First-principles data

When BP (F-43m) with 3.12% of the P atoms replaced by Te (1.3×10²¹ cm⁻³) (ordered array of charge-neutral dopants, undoped r2SCAN cell parameters, dopant point group -43m) is calculated with r2SCAN meta-GGA (remark: not checked against measurements), the mean radius R1 of the first coordination shell of Te is 2.173 Å, the distance of Te from the ideal lattice position is 0.00 Å and the average nearest-neighbor distance of the replaced atom in the undoped crystal is 1.964 Å.